Simulation summary

LDA gives AlInP2 (No. 156) (under uniaxial strain of -2.25% in the [0001] direction, other dimensions fixed) an E_strained − E_unstrained of 5.894 meV per atom and an applied uniaxial stress (σ > 0 for tension) of -3.756 GPa.
r²SCAN+D3(BJ) predicts that PtSSe3Zr (No. 156) (under biaxial strain of +1.5% in the (0001) plane) has an E_strained − E_unstrained of 5.295 meV per atom and an average in-plane normal stress (+ tensile, − compressive) of 2.431 GPa.
r²SCAN predicts that high-temperature hexagonal barium aluminate ([1-100] axis strained uniaxially by -1.5%) has an E_strained − E_unstrained of 1.216 meV per atom and an applied uniaxial stress (σ > 0 for tension) of -1.737 GPa.
r²SCAN predicts that wurtzite InN (P63mc) (+3% uniaxial strain along [1-100]) has an E_strained − E_unstrained of 6.765 meV per atom and an applied uniaxial stress (σ > 0 for tension) of 4.833 GPa.
r²SCAN-L predicts that MgGeP2O8 (C2/m) (+2% uniaxial strain along [001]) has an E_strained − E_unstrained of 1.149 meV per atom and an applied uniaxial stress (σ > 0 for tension) of 2.227 GPa.
GFN1-xTB (tight binding) predicts that tetragonal platinum(II) sulfide ([100] axis strained uniaxially by +2%) has an E_strained − E_unstrained of 1.392 meV per atom and an applied uniaxial stress (σ > 0 for tension) of 1.215 GPa.
PET-MAD-S 1.6 (machine-learned potential) gives BiCa2Sb2 (No. 71) (under biaxial strain of -1.2% in the (100) plane) an E_strained − E_unstrained of 1.964 meV per atom and an average in-plane normal stress (+ tensile, − compressive) of -0.879 GPa.
r²SCAN+D3(BJ) gives Br2ClI (No. 12) (ε_biax = +3% in the (001) plane, all other strains zero) (remark: doubtful: it relaxed to a cell whose proportions differ from the given one's by over 8%) an E_strained − E_unstrained of 4.579 meV per atom and an average in-plane normal stress (+ tensile, − compressive) of 0.680 GPa.